compound & space group & case & method & remark & result \\
\hline
ordered Mg$_{0.5}$Zn$_{0.5}$Se & R3m, No. 160 & Li incorporated on the Zn sublattice (Li$_\text{Zn}$), in the growth that favours it most & r2SCAN+rVV10 with HSE06 band edges & further charges may be stable & formation energy with Fermi level in mid gap 0.19 eV \\
Ba$_{2}$TaMoO$_{6}$(110) surface & Fm-3m, No. 225 & top layer 2 O, then Ba$_{2}$TaMoO$_{2}$ & r2SCAN+U & - & moment within spheres of topmost atoms (Mo) 1.39 μB \\
Ba$_{2}$Pt$_{2}$Ag(011) surface & Immm, No. 71 & top layer Pt, then Ba & r²SCAN & - & work function 2.5 eV \\
Gd$_{3}$Y$_{13}$O$_{24}$ & C2, No. 5 & - & r²SCAN & - & formation energy -3.8 eV/atom \\